- orthorhombic Pd3S(001) on top of A15 Nb3Te(110), lattice match 2: r2SCAN+rVV10 work of separation 4.70 J/m², shortest distance across 2.40 Å, contact potential 1.44 eV